Calculated properties

A Zn atom (with a share of the trapped electrons; neighbours O at 2.01, 2.05 and 2.14 Å; nearest metal Ga at 2.42 Å; 3.24 Å from the defect) at interstitial H (charge -1; as a hydroxyl; nearest metals Zn at 2.4 Å, Zn at 2.6 Å, In at 2.8 Å, Zn at 3.2 Å and In at 3.3 Å) in low-density a-InGaZnO₄ model with ρ = 5.53 g·cm⁻³ was studied in HSE06 ΔSCF on r2SCAN geometries (remark: not checked against measurements; a learned potential made the glass; metals trap two of the electrons, and in HSE06 such forms are almost never as stable as charge +1; without the cell's charged background, about 0.2 eV higher per unit of positive charge), where its zinc 2p core-level binding energy minus its mean value in the film without defects equals -0.10 eV.